DFT results

hafnon (hafnium(IV) silicate), oxygen-site vacancy neighboring a hydrogen interstitial, lowest-energy configuration for each charge state by HSE06 (remark: not checked against measurements) → (2-/3-) triple acceptor level above the valence band 6.52 eV, pressure dependence of the (-2/-3) level above EV, d(ET − EV)/dP 19 meV/GPa, pressure coefficient of EC − ε(-2/-3) 6 meV/GPa
fluorine atom replacing sulfur in a free-standing 1T-ZrS2 monolayer by r²SCAN+rVV10 with spin–orbit coupling (remark: a shallow level, mostly set by the cell's size; depends on the cell's size; such values missed their lab check) → (1+/0) donor level above the valence band 1.32 eV, (1+/0) donor level below the conduction band 0.18 eV, position of the +1/0 defect transition level relative to E_vac -5.44 eV
added Mo atom in a-TiO2, cell average, taking the minimum-energy configuration from each cell by PBEsol on r²SCAN geometries (remark: not checked against measurements; a learned potential made the glass; charge or spin leaves the guest in some cells; an electronic state is unsure) → (5+/4+) transition level above the valence band 2.09 eV
S on Mo's site in free-standing monolayer MoS2 (2H) under 4% biaxial tension by dielectric-dependent range-separated hybrid r²SCAN (remark: a charge is only barely stable; such values missed their lab check) → (1+/0) donor level above the valence band 0.09 eV, (1+/0) donor level below the conduction band 1.66 eV, position of the +1/0 defect transition level relative to E_vac -6.27 eV
elemental silicon (Si), gold on a lattice site neighboring antimony on a lattice site, net magnetization 2 μB (q = 0), 1 μB (q = -1) by DD-r²SCAN (remark: the spin is unsure) → (0/1-) acceptor level above the valence band 0.77 eV, (0/1-) acceptor level below the conduction band 0.38 eV
free-standing 2H-MoTe2 monolayer with an adsorbed O atom by dielectric-dependent range-separated hybrid r²SCAN (remark: the defect holds the carrier little better than the perfect sheet does; the same atoms are lower as another defect; a charge is only barely stable; such values missed their lab check) → (0/1-) acceptor level above the valence band 1.74 eV, (0/1-) acceptor level below the conduction band 0.17 eV, position of the 0/-1 defect transition level relative to E_vac -3.66 eV
low quartz (silicon(IV) oxide), hafnium on the silicon site neighboring a hydrogen interstitial, total spin moment of 1 μB in the 0 charge state and 0 μB in the -1 charge state, with a metastable structure in the 0 charge state by DD-r²SCAN (remark: one charge is never the lowest (negative U)) → (0/1-) acceptor level above the valence band 5.82 eV, (0/1-) acceptor level below the conduction band 4.76 eV
zinc-blende BP in F-43m, interstitial Ru by HSE06 (remark: a lower state may be missing; less sure for a partly filled d or f shell; this method missed its lab check) → (1+/0) donor level above the valence band 0.66 eV, (1+/0) donor level below the conduction band 1.30 eV, (0/1-) acceptor level above the valence band 1.68 eV, (0/1-) acceptor level below the conduction band 0.28 eV
O interstitial in amorphous In2O3, site that forms a peroxide in charge state 0, with O–In bond lengths of 2.16 and 2.22 Å for one O and 2.11, 2.33 and 2.53 Å for the other by r²SCAN (remark: a learned potential made the glass; not checked against measurements, and a related check on crystals missed; one site in one model) → (0/2-) transition level above the valence band 0.82 eV
an extra Cu atom in amorphous sp²-bonded BN, mean over cells' lowest sites by r²SCAN (remark: not checked against measurements; the glass is a bond-switching model; the guest binds to a flaw of the glass in some cells; a charge between them is left out, as it didn't stay on the guest) → (1+/1-) transition level above the valence band 1.70 eV
baddeleyite (zirconium(IV) oxide), silver on the zirconium site by HSE06 (remark: less sure for a partly filled d or f shell; a charge may not be stable; the host's gap may be too narrow) → (1+/0) donor level above the valence band 0.69 eV, (1+/0) donor level below the conduction band 4.58 eV, (0/1-) acceptor level above the valence band 0.81 eV, (0/1-) acceptor level below the conduction band 4.46 eV
4H-carborundum, oxygen on the carbon site, 2b site, CN = 4 (Si), d_avg = 1.88 Å by G₀W₀@r²SCAN + r²SCAN relaxation energies (remark: the host's gap may be too narrow; not converged with the cell's size; not checked against measurements) → (2+/1+) double donor level above the valence band 2.27 eV, (1+/0) donor level above the valence band 2.68 eV
tungstenite (tungsten(IV) sulfide) in P6_3/mmc, sodium interstitial by HSE06 + a hydrogenic model with r²SCAN's band mass (remark: a lower state may be missing; this method missed its lab check) → (1+/0) donor level above the valence band 1.51 eV, (1+/0) donor level below the conduction band 0.08 eV
alpha-aluminum(III) oxide in R-3c, oxygen-site vacancy, net magnetization 0 μB (q = +2), 1 μB (q = +1) by HSE06 → (2+/1+) double donor level above the valence band 3.48 eV, (2+/1+) double donor level below the conduction band 4.63 eV
alpha-gallium sesquioxide in R-3c, silicon on the gallium site by r²SCAN with HSE06 band edges + a hydrogenic model with r²SCAN's band mass (remark: the host's gap may be too narrow; this method missed its lab check) → (1+/0) donor level above the valence band 4.62 eV, (1+/0) donor level below the conduction band 0.02 eV [lab value: Ga2O3 (β, C2/m): defect level below the conduction band 28 meV (for Si, shallow donor, neutral state of negative-U donor; Si assignment proposed, EPR temperature dependence), defect level below the conduction band 30 meV (for Si, donor, Ga site, temperature-dependent Hall effect)]
MgAl2O4 spinel in Fd-3m, interstitial As by HSE06 (remark: a lower state may be missing; an unsure finite-size correction; the host's gap may be too narrow; this method missed its lab check) → (5+/3+) transition level above the valence band 1.81 eV, (5+/3+) transition level below the conduction band 5.38 eV